## Si3As4 (space group P-43m)
PBE0 results
computed electronic band gap: 1.66 eV

## PbCdS2O6 (space group Pm)
LDA results
atomic volume: 12.6 Å3/atom

## BaSrTi2O6 (space group Amm2), +1.5% uniaxial strain along [001]
PBE results
total energy per atom referenced to zero strain: 0.180 meV/atom
uniaxial stress (tension positive): 0.469 GPa

## SiC (space group P63/mmc), on the lattice of GeC
rev-vdW-DF2 results
electron effective mass: 0.14 m₀
measured: unstrained SiC (α, wurtzite, P63mc): electron mass = 0.6 m_e

## HfTaNb2N4 (space group Pmm2)
LDA results
D(E) averaged from about 0.2 eV below to about 0.2 eV above EF: 0.337 states/eV per atom

## TaMoSe4, 2D form
MS2 results
D(E) averaged from about 0.2 eV below to about 0.2 eV above EF: 0.569 states/eV per atom

## BiAs3SeTe5 (space group Cm), in the unit cell of BiSb3SeTe5
PBE+D3(BJ) results
N(EF): 0.085 states/eV per atom

## phenacite-type trigermanium tetranitride, under uniaxial strain of +1.6% in the [0001] direction
PBE results
atomic volume: 12.8 Å3/atom

## Mg3Al2O6 (space group R3m), -0.8% biaxial strain in the (0001) plane
PBEsol results
lattice parameter a: 3.123 Å
unit cell dimension c: 40.63 Å
mass density: 3.234 g/cm³
average nearest-neighbor distance: 1.915 Å
minimum first-shell distance around O: 1.803 Å
first-shell O bond distance (max.): 2.025 Å

## AlBN2 (space group P3m1), +4.5% biaxial strain in (0001), no Poisson relaxation
r2SCAN results
computed electronic band gap: 4.40 eV

## MnH2O2 (space group P-3m1), on the lattice of MgH2O2
revTPSS results
computed electronic band gap: 0.70 eV

## NbCrC (space group P3m1)
SevenNet-l3i5 (machine-learned potential) results
single-crystal elastic constant C44: 40.01 GPa
Poisson's ratio from the Hill-averaged bulk and shear moduli: 0.388
longitudinal sound velocity vl (polycrystalline): 6.282 km s⁻¹
transverse sound velocity vt of the polycrystalline aggregate: 2.683 km s⁻¹
elastic Debye temperature θD: 391.3 K